## m-hafnium oxide, In–vacancy defect pair (In$_{\mathrm{Hf}}$–V$_{\mathrm{O}}$), charge 0, spin 1/2, on the O site with 3 Hf at a mean 2.08 Å, about C1 symmetry, nucleus: Hf with 6 O at 2.03 to 2.16 Å, 3.86 Å from the atom with the most spin
DD-PBE0 on HSE06 geometries results
remark: this charge is never the stable one; the isotropic part lacks core polarization
isotropic ¹⁷⁷Hf hyperfine coupling a: 59.9 MHz
axial ¹⁷⁷Hf hyperfine coupling b (A∥ = a + 2b): 6.06 MHz